First-principles data

When the reaction O-H* + HfCp2Cl2 → O-Hf(C5H5)Cl2* + CpH (HfCp2Cl2 = dichlorobis(cyclopentadienyl)hafnium) on methylated amorphous SiO₂ with 2.8 Si-CH₃/nm² and 1.4 OH/nm² (model of SiOCH) (lateral cell area 1.45 nm², under 10 Pa of gas) is calculated with transition-state theory on ωB97M-V//r2SCAN+rVV10 (remark: r2SCAN+rVV10 missed its lab check on sticking probabilities; a lower path may exist; one patch of a glass that a learned potential made; the slab may have a lower form; with estimated vibrations), the log10 of the rate constant of the reaction from the adsorbed state in s⁻¹ (250 °C) is -0.9.
When the reaction N-H* + WF6 → N-WF5* + HF at a full inhibitor layer of acetylacetone (enol) (bound by Hacac + NH2* → C5H7O2* + NH3; 3.4 per nm²) on a-Si₃N₄ with an areal density of 4.3 per nm² for NH₂ and 4.3 per nm² for NH (lateral cell area 1.16 nm², under 10 Pa of gas) is calculated with transition-state theory on HSE06-D3(BJ)//r2SCAN+rVV10 (remark: not checked against measurements; a structure isn't fully relaxed; from a constrained structure, not a true saddle; its edge-sharing tetrahedra may be unusually reactive; one patch of a glass that a learned potential made; the slab has a lower form; with estimated vibrations), the log10 of the rate constant of the reaction from the adsorbed state in s⁻¹ (400 °C) is -16.5.
We ran transition-state theory on HSE06-D3(BJ)//r2SCAN+rVV10 on the reaction MoO2Cl2 → MoO2Cl* + Cl* at a full inhibitor layer of butylphosphonic acid (bound by BuPO3H2 + OH* → PC4H10O3* + H2O; 3.3 per nm²), less one molecule per cell, on amorphous HfO2 with 6.7 OH per nm² (1.19 nm² cell, gas at 10 Pa) (remark: not checked against measurements; one patch of a glass that a learned potential made; with estimated vibrations) and found that its log10 of the rate constant of the reaction from the adsorbed state in s⁻¹ (400 °C) is 10.6.
When the reaction O-[C3H9Si]* + MoCl5 → O-MoCl4* + [C3H9Si]Cl at a full inhibitor layer of (dimethylamino)trimethylsilane (bound by SiMe3(NMe2) + H* → SiC3H9* + C2H7N; 2.8 per nm²) on Cu native-oxide surrogate, Cu₂O(100) with 5.6 bridging OH per square nanometer (lateral cell area 1.43 nm², under 10 Pa of gas) is calculated with transition-state theory on HSE06-D3(BJ)//r2SCAN+rVV10 (remark: not checked against measurements; an unconfirmed saddle; its electronic state is in doubt; the adsorbed precursor is ionized, so this holds only at about one per cell; with estimated vibrations), the log10 of the rate constant of the reaction from the adsorbed state in s⁻¹ (400 °C) is -6.9.
We ran transition-state theory on optB88-vdW//r2SCAN+rVV10 on the reaction MoO2Br2 → MoO2Br* + Br* on clean Cu(111) (lateral cell area 0.88 nm², under 10 Pa of gas) (remark: r2SCAN+rVV10 missed its lab check on sticking probabilities; a structure isn't fully relaxed; an unconfirmed saddle; with estimated vibrations) and found that its log10 of the rate constant of the reaction from the adsorbed state in s⁻¹ (250 °C) is 12.4, its log10 of the reverse rate constant in s⁻¹ (250 °C) is 8.2 and its log10 of the forward rate per site in s⁻¹, ignoring the reverse reaction (250 °C) is 4.1.
When the reaction [C2H6N]* + HfCp2Cl2 → Cl* + [C2H6N]Hf(C5H5)2Cl (HfCp2Cl2 = dichlorobis(cyclopentadienyl)hafnium) at a full inhibitor layer of bis(dimethylamino)dimethylsilane (bound by SiMe2(NMe2)2 → SiC4H12N* + C2H6N*; 1.3 per nm²) on clean W(110) (lateral cell area 1.48 nm², under 10 Pa of gas) is calculated with transition-state theory on optB88-vdW//r2SCAN+rVV10 (remark: not checked against measurements; from a constrained structure, not a true saddle; with estimated vibrations), the log10 of the rate constant of the reaction from the adsorbed state in s⁻¹ (250 °C) is -3.4.
We ran transition-state theory on optB88-vdW//r2SCAN+rVV10 on the reaction [CH3O3S]* + HfCp(NMe2)3 → NMe2* + [CH3O3S]Hf(C5H5)(NMe2)2* (HfCp(NMe2)3 = (cyclopentadienyl)tris(dimethylamido)hafnium) at a full inhibitor layer of methanesulfonic acid (bound by MeSO3H → CH3SO3* + ½ H2; 5.7 per nm²), less one molecule per cell, on clean Ru(0001) (lateral cell area 1.57 nm², under 10 Pa of gas) (remark: not checked against measurements; from a constrained structure, not a true saddle; with estimated vibrations) and found that its log10 of the rate constant of the reaction from the adsorbed state in s⁻¹ (250 °C) is -18.6.
When the reaction O-H* + MoOCl4 → O-MoOCl3* + HCl at a full inhibitor layer of bis(dimethylamino)dimethylsilane (bound by SiMe2(NMe2)2 + H* → SiC4H12N* + C2H7N; 1.8 per nm²) on a-Al₂O₃ with a surface OH coverage of 7.2 per nm² (lateral cell area 1.11 nm², under 10 Pa of gas) is calculated with transition-state theory on rev-vdW-DF2//r2SCAN+rVV10 (remark: not checked against measurements; from a constrained structure, not a true saddle; one patch of a glass that a learned potential made; the products lie above the transition state; the slab has a lower form; with estimated vibrations), the log10 of the rate constant of the reaction from the adsorbed state in s⁻¹ (400 °C) is 11.2 and the log10 of the reaction probability per collision (400 °C) is -1.5.